DFT results

The reaction O-[C3H7Cl2Si]* + MoO2Cl2 → O-MoOCl2(O[C3H7Cl2Si])* at a full inhibitor layer of trichloro(propyl)silane (bound by Si(nPr)Cl3 + H* → SiC3H7Cl2* + HCl; 2.7 per nm²) on a-Al2O3 with a surface OH coverage of 7.2 per nm² (1.11 nm² cell, gas at 10 Pa) was studied in transition-state theory on rev-vdW-DF2//r2SCAN+rVV10 (remark: not checked against measurements; an unconfirmed saddle; one patch of a glass that a learned potential made; the slab has a lower form; with estimated vibrations), where its log10(k/s⁻¹) from the adsorbed state at 400 °C equals 3.4. Within transition-state theory on ωB97M-V//r2SCAN+rVV10, the reaction BuPO3H2 → O2P(OH)Bu* + H* (by O-H scission, opening one of the surface's Si-O bonds; BuPO3H2 = butylphosphonic acid) on methylated a-SiO2 representing SiOCH, with surface densities of 2.8 nm⁻² for Si-CH3 and 1.4 nm⁻² for OH (1.45 nm² cell, gas at 10 Pa) (remark: r2SCAN+rVV10 missed its lab check on sticking probabilities; a lower path may exist; one patch of a glass that a learned potential made; the slab may have a lower form; with estimated vibrations) is found to have a log10(k/s⁻¹) from the adsorbed state at 250 °C of -3.9. The reaction Hf(NEtMe)4 → Hf(NEtMe)3* + NEtMe* (with further changes of bonds; Hf(NEtMe)4 = tetrakis(ethylmethylamido)hafnium) on bare C54-TiSi2(001) (1.57 nm² cell, gas at 10 Pa) was studied in transition-state theory on optB88-vdW//r2SCAN+rVV10 (remark: r2SCAN+rVV10 missed its lab check on sticking probabilities; includes a rearrangement of the surface; its electronic state is in doubt; other bonds change too; the saddle may be that of another motion; the slab has a lower form), where its log10(k/s⁻¹) from the adsorbed state at 250 °C equals 8.9. Within transition-state theory on HSE06-D3(BJ)//r2SCAN+rVV10, the reaction N-H* + Hf(MeCp)2Me2 → N-Hf(MeCp)2Me* + CH4 (Hf(MeCp)2Me2 = dimethylbis(methylcyclopentadienyl)hafnium) at a full inhibitor layer of acetic acid (bound by AcOH + NH2* → C2H3O2* + NH3; 4.3 per nm²) on a-Si3N4 with 4.3 NH2/nm² and 4.3 NH/nm² (1.16 nm² cell, gas at 10 Pa) (remark: not checked against measurements; its edge-sharing tetrahedra may be unusually reactive; one patch of a glass that a learned potential made; the slab has a lower form; with estimated vibrations) is found to have a log10(k/s⁻¹) from the adsorbed state at 250 °C of -14.9. Within transition-state theory on rev-vdW-DF2//r2SCAN+rVV10, the reaction [C2H5O]* + Hf(NMe2)4 → NMe2* + [C2H5O]Hf(NMe2)3 (Hf(NMe2)4 = tetrakis(dimethylamido)hafnium) at a full inhibitor layer of ethanol (bound by EtOH → C2H5O* + ½ H2; 5.4 per nm²) on clean Co(0001) (1.47 nm² cell, gas at 10 Pa) (remark: not checked against measurements; an unconfirmed saddle; with estimated vibrations) is found to have a log10(k/s⁻¹) from the adsorbed state at 250 °C of -13.2. Within transition-state theory on optB88-vdW//r2SCAN+rVV10, the reaction MoO2Cl* + H2 → (MoO2Cl·H2)* (with its H-H bond parted) on amorphous WO3 with 4.1 OH per nm² (a model of tungsten's native oxide), carrying the product of O-H* + MoO2Cl2 → O-MoO2Cl* + HCl (1.46 nm² cell, gas at 10 Pa) (remark: not checked against measurements; a spin crossing wasn't calculated; one patch of a glass that a learned potential made; the path was followed in a higher electronic state; the precursor's own reaction is doubtful; with estimated vibrations) is found to have a log10(k/s⁻¹) from the adsorbed state at 250 °C of -7.1. The reaction Ru(dmpd)2 → Ru(dmpd)* + dmpd* (Ru(dmpd)2 = bis(2,4-dimethylpentadienyl)ruthenium) on native oxide of molybdenum, modeled as amorphous MoO3 with 4.1 OH per nm² (1.46 nm² cell, gas at 10 Pa) was studied in transition-state theory on rev-vdW-DF2//r2SCAN+rVV10 (remark: this method missed its lab check on sticking probabilities; a structure isn't fully relaxed; from a constrained structure, not a true saddle; includes a surface proton's move; its electronic state is in doubt; one patch of a glass that a learned potential made; with estimated vibrations), where its log10(k/s⁻¹) from the adsorbed state at 250 °C equals -10.3. Within transition-state theory on optB88-vdW//r2SCAN+rVV10, the reaction Hf(NMe2)4 → Hf(NMe2)3* + NMe2* (Hf(NMe2)4 = tetrakis(dimethylamido)hafnium) at a full inhibitor layer of diethyl sulfide (bound by Et2S → C2H5S* + C2H5*; 2.7 per nm²), less one molecule per cell, on clean W(110) (1.48 nm² cell, gas at 10 Pa) (remark: not checked against measurements; from a constrained structure, not a true saddle; the inhibitors move aside, over an unknown barrier; the top may be a constrained point on the way into the layer; with estimated vibrations) is found to have a log10(k/s⁻¹) from the adsorbed state at 250 °C of 0.7. The reaction MoCl5 → MoCl4* + Cl* at a full inhibitor layer of acetylacetone (enol) (bound by Hacac + OH* → C5H7O2* + H2O; 3.1 per nm²), less one molecule per cell, on a-Ta2O5 with a surface OH coverage of 4.7 per nm² (1.27 nm² cell, gas at 10 Pa) was studied in transition-state theory on rev-vdW-DF2//r2SCAN+rVV10 (remark: not checked against measurements; from a constrained structure, not a true saddle; one patch of a glass that a learned potential made; the reference layer relaxed to a lower form; the slab has a lower form; with estimated vibrations), where its log10(k/s⁻¹) from the adsorbed state at 400 °C equals 9.2. Within transition-state theory on rev-vdW-DF2//r2SCAN+rVV10, the reaction InMe3 → C3H8In* + H* (by C-H scission, with the H going to the surface's N; InMe3 = trimethylindium) on bare TiN(100) (1.16 nm² cell, gas at 10 Pa) (remark: this method missed its lab check on sticking probabilities; with estimated vibrations) is found to have a log10(k/s⁻¹) from the adsorbed state at 250 °C of 1.6. Within transition-state theory on optB88-vdW//r2SCAN+rVV10, the reaction MoO2Cl2 → MoO2Cl* + Cl* at a full inhibitor layer of methanethiol (bound by MeSH → CH3S* + ½ H2; 7.8 per nm²) on clean Mo(110) (1.54 nm² cell, gas at 10 Pa) (remark: not checked against measurements; an inhibitor lifts off the surface, over an unknown barrier; an unconfirmed saddle; includes a rearrangement of the surface; the adsorbed precursor is ionized, so this holds only at about one per cell; the inhibitors move aside, over an unknown barrier; with estimated vibrations) is found to have a log10(k/s⁻¹) from the adsorbed state at 400 °C of 5.3. The reaction O-[C5H13O2Si]* + Hf(NEtMe)4 → O-Hf(NEtMe)3* + [C5H13O2Si]NEtMe* (Hf(NEtMe)4 = tetrakis(ethylmethylamido)hafnium) at a full inhibitor layer of trimethoxy(propyl)silane (bound by Si(nPr)(OMe)3 + H* → SiC5H13O2* + CH4O; 2.5 per nm²), less one molecule per cell, on amorphous HfO2 with 6.7 OH per nm² (1.19 nm² cell, gas at 10 Pa) was studied in transition-state theory on ωB97M-V//r2SCAN+rVV10 (remark: not checked against measurements; an unconfirmed saddle; crowded by its periodic images; one patch of a glass that a learned potential made; with estimated vibrations), where its log10(k/s⁻¹) from the adsorbed state at 250 °C equals -4.8.